First-principles data

Formula & Space group & System & Theory & Remark & Substitution energy E_sub [eV] \\
\hline
In5S8 & I-4m2, no. 119 & Cd_In (4-fold site), 1 in 10 & r2SCAN & - & 1.24 \\
GaAl3Sb4 & Amm2 & Se substituting for Sb (next to 4 Al), 1 in 16 & GAM & doubtful: it includes the strain energy of another functional's geometry & 0.27 \\